First-principles data

Calculations on wurtzite ZnO with Cd on 8.33% of the cation sites ((0001) film at +1% biaxial strain, one quasi-random Zn44Cd4O48 cell) with r²SCAN+rVV10 (remark: not checked against measurements) yield a longitudinal sound speed along c at open circuit of 6.06 km/s.